wurtzite Al0.75Sc0.25N with 2.08% B on the cation sublattice, stress-free, one quasi-random Al35Sc12BN48 cell by HSE06 on r2SCAN+rVV10 geometries (remark: this method missed its lab check) → calculated band-gap energy (counting any defect levels) 4.70 eV
Hf(HN(CH3)2)N adsorbed on Hf/N-terminated HfN(100) by r2SCAN+rVV10//rev-vdW-DF2 (remark: the same calculation in rev-vdW-DF2 missed its lab check; the program warned about an electronic state) → E_f (vs. Hf(s), CH4(g), NH3(g), H2(g)) 1.02 eV
gas-phase dissociation SiMe(NH2) → Si(NH2) + CH3 by ωB97M-V//ωB97X-D3(BJ) (remark: not checked against measurements) → BDE at 0 K 3.18 eV
O-site vacancy in amorphous quaternary In–Ga–Zn–O, In:Ga:Zn = 2:1:2, 161-atom sample no. 1 by HISS + transition-state theory with r2SCAN prefactors (remark: a learned potential made the glass; not checked against measurements; corrected for the glass's own relaxation) → diffusion activation energy of the defect (charge state +2, 100–400 °C) 1.43 eV, log10 D0 (cm²/s), q = +2, 100–400 °C -1.4
the gas-phase reaction Fe(chd)(CO)3 → Fe(chd)(CO)2 + CO, chd: 1,3-cyclohexadiene by a collision-limit estimate on ωB97M-V//PBE0-D3(BJ) (remark: not checked against measurements; a ground state's spin is unsure) → log10 of an upper bound on the high-pressure rate constant in s⁻¹ at 200 °C -0.4, log10 of an upper bound on the high-pressure rate constant in s⁻¹ at 300 °C 2.9, log10 of an upper bound on the high-pressure rate constant in s⁻¹ at 400 °C 5.2
Al-Ca compound Al2Ca (space group Fd-3m, cubic), Ca monovacancy by r2SCAN + transition-state theory with r2SCAN vibrations (remark: this method missed its lab check on diffusion in compounds) → lg D of the migrating defect, D in cm² s⁻¹, 300 °C -8.0
fcc Cu, interstitial C (C_i) diffusion, path: the lowest for long-range travel by GGA-PBEsol (remark: this method missed its lab check) → volume of migration, defined as +∂Em/∂p 1.8 Å³, biaxial strain sensitivity of the activation energy for migration, (111) plane, tension positive, signed minimum over orientations -121 meV/%, dE_m/dε for in-plane biaxial strain, (111) plane (ε > 0 in tension, max. over orientations) 73 meV/%, minimum strain derivative of the migration barrier over orientations, uniaxial stress along [100] (tensile strain positive) -35 meV/%, largest (most positive) strain coefficient of the migration energy among orientations, under uniaxial tension along [100] 61 meV/%
Ba:HfO2 in the antipolar Pbca phase, 3.12 cation% Ba, with compensating V_O on 1.56% of O sites, clamped to the polar phase's (001) plane at +2% biaxial strain, in its own lowest orientation, one quasi-random Hf31BaO63 cell by HSE06 on r2SCAN+rVV10 geometries (remark: not checked against measurements) → HOMO offset relative to the polar Pca2_1 film, with levels aligned at the anions -0.15 eV, conduction band minimum relative to that of the polar Pca21 film (aligned at the anions) 0.26 eV
4H-SiC (space group P63mc), Fe on Si's site, in its lowest form at each charge by HSE (remark: the spin is unsure; not checked against measurements) → defect level E(+1/0) − Ev, hydrostatic strain with ΔV/V₀ = -1.5% 0.563 eV, defect level E(+1/0) − Ev, hydrostatic strain with ΔV/V₀ = +1.5% 0.514 eV, (+1/0) charge transition level above the VBM at -2% biaxial strain in the (001) plane 0.598 eV, (+1/0) charge transition level above the VBM at +2% biaxial strain in the (001) plane 0.332 eV, ε(+1/0) − E_VBM for the lowest-energy orientation under [100] uniaxial stress at -1% strain 0.446 eV, ε(+1/0) − E_VBM for the lowest-energy orientation under [100] uniaxial stress at +1% strain 0.432 eV
dissociative (e,2e) reaction of gas-phase CdI2 leading to neutral CdI and the I⁺ ion by CCSD(T)//ωB97X-D3(BJ) (remark: not checked against measurements) → minimum energy thermochemically required for the reaction at 0 K 13.09 eV
Zr-Bi compound ZrBi (space group Cmcm, orthorhombic), r2SCAN structure, axes a < b < c by r²SCAN → G/A (ballistic) across (111) 0.239 ×10¹⁵ S/m²
polar orthorhombic (Pca21) ZrO2 with Mg on 3.12% of the cation sites and Mo on 3.12% of the cation sites, stress-free, one quasi-random Zr30MgMoO64 cell, single domain, axis 1 the long one and 3 along the polarization as counted from fluorite by r2SCAN+rVV10 → e33 (clamped-ion) 0.65 C m⁻², e33^int -2.55 C m⁻², clamped-ion elastic stiffness constant c33 424 GPa
reaction NiCp(NO)* + H* → Ni(NO)* + CpH* on Ni/Si-terminated NiSi(111) by optB88-vdW//rev-vdW-DF2 (remark: this method puts whole depositions too far uphill) → ΔEr (each adsorbed species calculated separately) -0.01 eV
niobium arsenide (NbAs) (space group I41md, tetragonal), freestanding nanowire (growth direction [110], diameter 0.8 nm), 14 atoms per repeat, as Nb7As7 by PBEsol on rescaled r2SCAN geometries (remark: this method missed its lab check on elements' work functions; partly reconstructed from the ideal cut) → WF 4.36 eV
non-crystalline InGaZnO4 formed by cooling at 270 kelvin per picosecond, O atom (bonded to 3 In and 1 Ga; 2.68 Å from the defect) at interstitial H (charge -1; as H on metal; nearest metals Ga at 1.6 Å, Ga at 2.3 Å, In at 2.5 Å, Ga at 3.0 Å and Ga at 3.2 Å) by r²SCAN (remark: such values missed their lab check; a learned potential made the glass; usually not the lowest form at this charge) → ¹⁷O quadrupole coupling C_Q (eQV_zz/h) -3.01 MHz, ηQ 0.71
polar Pca2₁ HfO2 with cation-site Al and anion-site F fractions of 3.12% and 1.56% respectively, stress-free, one quasi-random Hf31AlO63F cell, single domain, axis 1 the long one and 3 along the polarization as counted from fluorite by r²SCAN (remark: not checked against measurements) → 33 component of the piezoelectric strain tensor d -1.5 pm/V, 31 component of the piezoelectric strain tensor d -5.0 pm/V, 32 component of the piezoelectric strain tensor d -1.7 pm/V, 15 component of the piezoelectric strain tensor d -4.7 pm/V, 24 component of the piezoelectric strain tensor d 6.2 pm/V, clamped-film piezoelectric coefficient d33,f along c -3.25 pm/V
layer of Mo adatoms on the Si-terminated (10-11) surface of hexagonal MoSi2, 1.07 nm² cell by optB88-vdW//rev-vdW-DF2 (remark: not checked against measurements; the surface itself rearranges; lies above a mixture of thinner and denser layers in rev-vdW-DF2) → average formation energy per adsorbate at a coverage of 3.7 nm⁻², relative to bulk Mo 0.83 eV, average formation energy per adsorbate at a coverage of 5.6 nm⁻², relative to bulk Mo 0.76 eV
dissociative (e,2e) reaction of gas-phase MoClI leading to neutral MoI and the Cl⁺ ion by B2GP-PLYP-D3(BJ)//ωB97X-D3(BJ) (remark: not checked against measurements) → minimum energy thermochemically required for the reaction at 0 K 16.74 eV
YAl3N4 (space group Cm), Ru on Al's site, an ordered alloy, on the 2a site with 4 N neighbours at a mean 1.95 Å by r2SCAN with HSE06 band edges (remark: such peaks were too low in GaN) → emission peak energy for radiative hole capture in charge state 0 1.32 eV
O–Nb pair (neutral atoms, isolated), lowest electronic state found, relative to the separate atoms by scalar-relativistic ωB97M-V (remark: not checked against measurements) → E_int at R = 0.45 Å 909.9 eV, E_int at R = 0.5 Å 676.9 eV, E_int at R = 0.6 Å 385.2 eV, E_int at R = 0.7 Å 216.0 eV, E_int at R = 0.8 Å 119.0 eV, E_int at R = 0.9 Å 64.65 eV
electron-induced dipolar dissociation of gaseous SbOCl3 into Cl⁻ and rearranged SbOCl2⁺ by B2GP-PLYP-D3(BJ)//ωB97X-D3(BJ) (remark: not checked against measurements) → minimum energy thermochemically required for the reaction at 0 K 8.51 eV
a-SiC:H (42 at.% H, Si40C44H60), one Ne atom, at one cell's bottleneck, centred 1.71 Å from the nearest atom of the undisturbed glass, closest contact Ne to H 1.93 Å, at the transition state by r2SCAN+rVV10 (remark: the glass is a bond-switching model) → harmonic vibrational frequency of the guest's highest mode with the glass atoms frozen 260 1/cm, 2nd highest harmonic vibrational wavenumber of the guest in the rigid glass 200 1/cm
gas-phase reaction Si(iPr)(OMe)3 → SiH(OMe)3 + propene by transition-state theory on PBE0-D3(BJ) (remark: not checked against measurements) → decadic logarithm of k∞ in s⁻¹ at a temperature of 200 °C -24.9, decadic logarithm of k∞ in s⁻¹ at a temperature of 300 °C -18.3, decadic logarithm of k∞ in s⁻¹ at a temperature of 400 °C -13.7
Ti2AlC (space group P63/mmc), interstitial Mo by RPBE on r2SCAN geometries (remark: not checked against measurements) → heat of solution of Mo from bulk molybdenum 2.20 eV